r²SCAN predicts that substitutional W on the Ru site of the Σ9(221)[1-10] symmetric tilt grain boundary in CsCl-type RuAl (1.25 solute atoms per nm²) has a shortest W-Ru distance of 2.49 Å, a shortest W-Al distance of 2.64 Å, a Bader charge of the W solute of 0.03 e and an expansion normal to the boundary, relative to the clean one of 0.03 Å.